Calculated properties

| Compound | Method | Remark | Result | observed |
|---|---|---|---|---|
| Hg0.25Mg0.75Se0.75Te0.25/In0.1875Al0.8125As0.375Sb0.625 on GaSb(110) | HSE06 + spin-orbit coupling | this method failed a lab check: barrier for electrons | electron barrier from the first layer into the second 0.805 eV | - |
| R-3m Bi(01-12) on Cmc21 Zn2PN3(100) | r2SCAN+rVV10 | - | shortest distance across 2.87 Å; interface dipole -0.298 eV | - |
| cubic K2SiF6(110) deposited on tetragonal SnO2(100), lattice match 2 | r2SCAN+rVV10 | - | work of separation 0.342 J/m²; shortest distance across 2.32 Å; interface dipole -1.23 eV | - |
| Mg0.9375Hg0.0625S/Mg0.6875Cd0.3125S interface, (001) orientation, at the in-plane lattice constant of GaAs | HSE06 + spin-orbit coupling | - | electron barrier from the first layer into the second -0.119 eV; hole barrier from the first layer into the second -0.164 eV; calculated first layer's gap 3.81 eV; calculated second layer's gap 3.53 eV | - |
| hexagonal WSe2(0001)/cubic GaAs(110) stack | r2SCAN+rVV10 with HSE06 band edges | - | valence offset (film less substrate) 0.147 eV; conduction offset (film less substrate) 0.257 eV | - |
| cubic CuCl(110)/rock-salt MgO(100) stack | r2SCAN+rVV10 with HSE06 band edges | - | valence offset (film less substrate) 0.470 eV; conduction offset (film less substrate) -3.86 eV | - |
| cubic LuMg(100) deposited on hexagonal SrIn2P2(10-10) | r2SCAN+rVV10 | this method failed a lab check: work of separation | work of separation 1.91 J/m² | - |
| trigonal Hf2N2S(01-11)/cubic MgS(100) stack | r2SCAN+rVV10 with HSE06 band edges | - | valence offset (film less substrate) 1.36 eV; conduction offset (film less substrate) -0.726 eV | - |
| rhombohedral LaAlO3(11-20)/tetragonal CuInS2(110) stack, lattice match 2 | r2SCAN+rVV10 with HSE06 band edges | - | valence offset (film less substrate) -2.45 eV; conduction offset (film less substrate) 1.60 eV | - |
| KNbO3/LaLu0.75Al0.25O3 interface, (001) orientation, at the in-plane lattice constant of KNbO3 | a dielectric-dependent hybrid + spin-orbit coupling | this method failed a lab check: barrier for electrons | electron barrier from the first layer into the second 3.86 eV | - |
| tetragonal AlInP2(100) [zincblende (110)] deposited on ferroelectric orthorhombic HfO2(110) | r2SCAN+rVV10 | - | work of separation 1.46 J/m²; shortest distance across 1.78 Å; interface dipole 2.00 eV | - |
| W(110) coating on wurtzite-type ZnO(11−20) | r2SCAN+rVV10 with HSE06 band edges | - | electron barrier -0.165 eV | W on ZnO: Schottky barrier for electrons = 0.49 eV ((0001) face, UV ozone cleaned, air exposed; ideality factor 3.2, I-V) |
| defect chalcopyrite ZnAl2Se4(001) deposited on orthorhombic AlInN2(100) [wurtzite (11-20)], lattice match 2 | r2SCAN+rVV10 | - | work of separation 1.33 J/m²; shortest distance across 1.81 Å; interface dipole 0.994 eV | - |
| P61 In2Se3(10-10) on F-43m AlAs(110) | r2SCAN+rVV10 | - | work of separation 0.726 J/m²; shortest distance across 2.39 Å; interface dipole 0.0364 eV | - |
| hexagonal BN(0001)/orthorhombic CaNb2O4(011) stack | r2SCAN+rVV10 with HSE06 band edges | - | valence offset (film less substrate) -3.38 eV; conduction offset (film less substrate) 0.0484 eV | - |
| Fm-3m Pd(100) on I4/mmm Y2BiO2(001) | r2SCAN+rVV10 | - | work of separation 3.74 J/m²; shortest distance across 3.04 Å; contact potential 1.15 eV | - |
| SrHfO3/Ba0.5Pb0.5Hf0.75Ti0.25O3 interface, (001) orientation, at the in-plane lattice constant of KNbO3 | a dielectric-dependent hybrid + spin-orbit coupling | this method failed a lab check: barrier for electrons | electron barrier from the first layer into the second -1.50 eV | - |
| half-Heusler ThNiSn(110) deposited on tetragonal CuInSe2(110) | r2SCAN+rVV10 | - | work of separation 1.62 J/m²; shortest distance across 2.44 Å; interface dipole -1.15 eV | - |
| Ga0.5625In0.4375P/Ga0.375Al0.625As interface, (001) orientation, at the in-plane lattice constant of AlAs0.9375P0.0625 | HSE06 + spin-orbit coupling | - | electron barrier from the first layer into the second 0.132 eV; hole barrier from the first layer into the second -0.123 eV; calculated first layer's gap 1.95 eV; calculated second layer's gap 1.96 eV | - |
| rhombohedral BaTiO3(11-20) deposited on cubic La2O3(110) | r2SCAN+rVV10 | - | work of separation 1.91 J/m²; shortest distance across 1.90 Å; interface dipole 1.68 eV | - |
| I41/amd Mo2N(001) on I4/mmm Ba2SnO4(001) | r2SCAN+rVV10 | this method failed a lab check: work of separation | work of separation 1.06 J/m² | - |
| interface between Cu and BeTe(110) | r2SCAN | - | interface energy 1.17 J/m² | - |
| cubic LaPt2(100) on top of orthorhombic Ca2Sn(001) | r2SCAN+rVV10 with HSE06 band edges | this method failed a lab check: a barrier's change between two metals on one substrate | electron barrier 0.538 eV; hole barrier -0.158 eV | - |
| Cu(111) on ZnO(10−10) (wurtzite structure) | r2SCAN+rVV10 | this method failed a lab check: a work of adhesion's change between two substrates | work of separation 1.60 J/m²; work of adhesion (at most twice the metal's surface energy) 1.60 J/m²; contact angle 98.0 degrees | - |